Task: estimate the HSE06 on r²SCAN geometries result for an In atom (bonded to 5 O at 2.07 to 2.23 Å) in underdense amorphous InGaZnO₄ of density 4.75 g/cm³ (defect-free quenched configuration #5) (remark: such values missed their lab check, which had only other elements; a learned potential made the glass).
Answer: ¹¹⁵In C_Q 437 MHz

Task: estimate the LAK on r²SCAN geometries result for an In atom (bonded to 5 O; 3.31 Å from the defect) at interstitial H (charge -1; as a hydroxyl; nearest metals In at 2.7 Å, In at 2.7 Å, Ga at 2.9 Å, In at 3.0 Å and In at 3.0 Å) in a-In-Ga-O (cation ratio In:Ga = 1:1) (remark: such values missed their lab check, which had only other elements; a learned potential made the glass; metals trap two of the electrons, and in HSE06 such forms are almost never as stable as charge +1).
Answer: ¹¹⁵In C_Q 175 MHz

Q: What does HSE06 on r²SCAN geometries give for an In atom (neighbours O at 2.01, 2.04, 2.11, 2.37 and 2.40 Å; nearest metal In at 3.06 Å; 2.48 Å from the defect) at an O vacancy (charge +2; the missing O was bonded to 3 In; nearest metals In at 2.3 Å, In at 2.5 Å, In at 3.0 Å, In at 3.2 Å and In at 3.5 Å) in non-crystalline In–Ga–Zn oxide with [In]:[Ga]:[Zn] = 10:1:1 (remark: such values missed their lab check, which had only other elements; a learned potential made the glass)?
A: The ¹¹⁵In C_Q is -432 MHz and the electric field gradient asymmetry parameter is 0.28.

Q: What does DFT (r2SCAN) give for an In atom (bonded to 5 O; 3.23 Å from the defect) at an O vacancy holding one H (charge +1; as H on metal; the missing O was bonded to 1 In, 1 Ga and 1 Zn; nearest metals Ga at 1.8 Å, In at 2.1 Å, Zn at 2.4 Å, In at 3.2 Å and Zn at 3.3 Å) in non-crystalline In–Ga–Zn oxide with [In]:[Ga]:[Zn] = 4:2:3 (remark: such values missed their lab check, which had only other elements; a learned potential made the glass; the sign means little, as η is near 1)?
A: The ¹¹⁵In C_Q is -135 MHz and the electric field gradient asymmetry parameter is 0.98.

Q: What does DFT (r2SCAN) give for an In atom (bonded to 5 O and 1 H; to 5 O without the defect; 2.10 Å from the defect) at an O vacancy holding one H (charge +1; as H on metal; the missing O was bonded to 3 In and 1 Zn; nearest metals Zn at 1.9 Å, In at 2.1 Å, In at 2.2 Å, In at 2.4 Å and In at 3.6 Å) in amorphous In-Ga-Zn oxide (In:Ga:Zn = 4:1:1) (remark: such values missed their lab check, which had only other elements; a learned potential made the glass)?
A: The ¹¹⁵In C_Q is 214 MHz and the electric field gradient asymmetry parameter is 0.71.

Q: What does HSE06 on r²SCAN geometries give for an In atom (with a share of the trapped electrons; neighbours O at 2.12, 2.16, 2.21, 2.35 and 2.63 Å; nearest metal In at 3.11 Å; 2.0 Å from the defect) at an O vacancy (charge 0; the missing O was bonded to 4 In; nearest metals In at 2.0 Å, In at 2.0 Å, In at 2.4 Å, In at 2.7 Å and In at 4.0 Å) in amorphous In2O3 (remark: such values missed their lab check, which had only other elements; a learned potential made the glass; it may ionize in a larger cell)?
A: The ¹¹⁵In C_Q is -160 MHz and the electric field gradient asymmetry parameter is 0.59.

Task: estimate the DFT (r2SCAN) result for an In atom (bonded to 5 O; 3.35 Å from the defect) at an O vacancy holding one H (charge -1; as H on metal; the missing O was bonded to 2 In and 1 Ga; nearest metals In at 1.8 Å, In at 2.2 Å, Ga at 2.9 Å, Ga at 3.2 Å and Ga at 3.2 Å) in a-In-Ga-O (cation ratio In:Ga = 2:1) (remark: such values missed their lab check, which had only other elements; a learned potential made the glass; it may ionize in a larger cell; metals trap two of the electrons, and in HSE06 such forms are almost never as stable as charge +1).
Answer: ¹¹⁵In C_Q 324 MHz and electric field gradient asymmetry parameter 0.13

Task: estimate the DFT (r2SCAN) result for an In atom (bonded to 5 O at 1.99 to 2.51 Å) in non-crystalline In–Ga–Zn oxide with [In]:[Ga]:[Zn] = 3:1:1 (defect-free quenched configuration #3) (remark: such values missed their lab check, which had only other elements; a learned potential made the glass).
Answer: ¹¹⁵In C_Q -395 MHz and electric field gradient asymmetry parameter 0.38

Task: estimate the LAK on r²SCAN geometries result for an In atom (bonded to 5 O at 2.08 to 2.23 Å) in amorphous In-Ga-Zn oxide (In:Ga:Zn = 3:1:2) (defect-free, quenched sample 4) (remark: such values missed their lab check, which had only other elements; a learned potential made the glass; the sign means little, as η is near 1).
Answer: ¹¹⁵In C_Q -140 MHz

Q: What does DFT (r2SCAN) give for an In atom (bonded to 6 O at 2.13 to 2.34 Å) in a-In-Ga-O (cation ratio In:Ga = 3:1) (defect-free quenched configuration #3) (remark: such values missed their lab check, which had only other elements; a learned potential made the glass)?
A: The ¹¹⁵In C_Q is 220 MHz and the electric field gradient asymmetry parameter is 0.05.

Task: estimate the DFT (r2SCAN) result for an In atom (bonded to 5 O; to 6 O without the defect; 2.63 Å from the defect) at an O vacancy holding one H (charge +1; as H on metal; the missing O was bonded to 1 In, 2 Ga and 1 Zn; nearest metals Ga at 1.8 Å, Zn at 1.9 Å, In at 2.6 Å, Ga at 2.9 Å and Ga at 3.3 Å) in non-crystalline In–Ga–Zn oxide with [In]:[Ga]:[Zn] = 1:3:6 (remark: such values missed their lab check, which had only other elements; a learned potential made the glass; includes a lasting rearrangement of the glass).
Answer: ¹¹⁵In C_Q 324 MHz and electric field gradient asymmetry parameter 0.52

Task: estimate the LAK on r²SCAN geometries result for an In atom (bonded to 6 O; 3.68 Å from the defect) at an O vacancy (charge +2; the missing O was bonded to 2 In, 1 Ga and 1 Zn; nearest metals Zn at 2.2 Å, Ga at 2.4 Å, In at 2.4 Å, In at 2.6 Å and Zn at 3.5 Å) in non-crystalline In–Ga–Zn oxide with [In]:[Ga]:[Zn] = 2:1:1 (remark: such values missed their lab check, which had only other elements; a learned potential made the glass).
Answer: ¹¹⁵In C_Q 172 MHz